Calculated properties

With r²SCAN on HSE06 geometries, we obtain for O on C's site next to a vacancy of Si in 3C-SiC (F-43m) (3C polytype, charge -1, spin 1/2, about Cs symmetry, nucleus: C with 4 Si at 1.88 to 1.91 Å, 2.94 Å from the atom with the most spin, mean of 2 alike) (remark: in a test radical the isotropic part was over 25% off the all-electron value) an isotropic ¹³C hyperfine coupling constant of 18.7 MHz and a dipolar ¹³C hyperfine coupling constant T (A∥ = a_iso + 2T) of 3.97 MHz.